HSE06 gives trigonal gallium aluminum oxide Ga2Al4O9 in P-3c1 an E_f of -2.74 eV atom⁻¹.
r²SCAN predicts that cubic barium titanium molybdenum oxide Ba2TiMoO6 in Fm-3m has an E_f of -3.02 eV atom⁻¹.
HSE06+D3 predicts that monoclinic As2ClGa2H2I in Pm has an E_f of -0.40 eV atom⁻¹.
r²SCAN gives cubic intermetallic Sr2Pb in Fm-3m an E_f of -0.69 eV atom⁻¹.
r²SCAN gives cubic magnesium beryllium silicide MgBeSi in F-43m an E_f of 0.06 eV atom⁻¹.
r2SCAN+rVV10 predicts that trigonal As2SiSn in P3m1 has an E_f of 0.01 eV atom⁻¹.
r²SCAN predicts that trigonal Ba2CrKMo2O9 in P-3m1 has an E_f of -2.56 eV atom⁻¹.
r²SCAN gives CaTiO3 in R-3 an E_f of -3.41 eV atom⁻¹. Measurements on CaTiO3 (β) find a formation enthalpy of -1660.6 kJ/mol (298 K).
r²SCAN predicts that LiNbO3-type ZnGeO3 in R3c has an E_f of -1.69 eV atom⁻¹.
r2SCAN+rVV10 gives rhombohedral C3N6Sc2 in R-3c an E_f of -0.89 eV atom⁻¹.
r²SCAN predicts that rhombohedral Al2Fe2SiTe2 in R-3m has an E_f of -0.29 eV atom⁻¹.
r²SCAN gives Hf3Be2C4 in R-3m an E_f of -0.79 eV atom⁻¹.
r²SCAN predicts that beta-B2Mo in R-3m has an E_f of -0.45 eV atom⁻¹. In the lab, B2Mo (hexagonal, P6/mmm) shows a formation enthalpy of -96.2 kJ/mol (298 K).
HSE06 predicts that tetragonal strontium lanthanum selenide SrLa2Se4 in I-42d has an E_f of -2.29 eV atom⁻¹.
r²SCAN gives cubic AuCl6CsGe2 in Pa-3 an E_f of -1.19 eV atom⁻¹.
r²SCAN predicts that AlCTi2 MAX phase has an E_f of -0.79 eV atom⁻¹.